DFT results

1. BNbO4 in F-43m: hybrid DFT (HSE06) calculated largest Eg near the Fermi energy 6.066 eV, calculated energy gap between occupied and unoccupied states 6.066 eV
2. ramsdellite TiO2 in Pnma, Sb substituting for Ti, 25% Sb: hybrid DFT (HSE06) calculated largest Eg near the Fermi energy 3.649 eV, calculated energy gap between occupied and unoccupied states 0.000 eV [experimental value: undoped TiO2 (anatase, I41/amd): band gap 3.2 eV]